Compound & Symmetry & Method & Permittivity at 633 nm (ε1) & Permittivity at 633 nm (ε2) \\
\hline
Ir$_2$AuB$_2$ & I4/mmm, No. 139 & r2SCAN & 2.8 & 29 \\